DFT results

β-Si3N4(0001) with 6.0 F and 6.0 NH per nm², reacted AlMe3 (split into C2H6AlF (with F from the slab, with no bond to the surface) and CH3 (on Si)), adsorbed at an areal density of 0.67/nm² by r2SCAN on r2SCAN+rVV10 geometries (remark: other products may be lower) → adsorption-induced vacuum level shift ΔE_vac (relative to the surface without adsorbate) -0.40 eV